Computed values

At the r2SCAN + SOC level, holes in tetragonal Sr2AgCuO4 in P4/mmm (remark: The undoped crystal's own electrons and holes change the coefficient by 10 μV/K or more up to 10²¹ per cm³ at 300 K, up to 10²¹ at 600 K and up to 10²¹ at 900 K, and the second set's often at heavier doping and lower temperature too. Those values hang on the overlap, and on giving electrons and holes the same relaxation time. r2SCAN can close a real gap. HSE06 gives these bands no gap) shows a Seebeck coefficient at 900 K (doping 1e+18 per cm³) of 18 μV/K, a Seebeck coefficient at 900 K (doping 1e+19 per cm³) of 18 μV/K, a Seebeck coefficient at 900 K (doping 1e+20 per cm³) of 17 μV/K and a Seebeck coefficient at 900 K (doping 1e+21 per cm³) of 15 μV/K. At the r²SCAN level, CeRu4P12 in Im-3 (at 600 K) shows a cubic forces at classical thermal displacements percent of harmonic of 18, a four phonon percent of heat carrying phonons scattering of 8 and a tunnelling percent of conductivity of 4.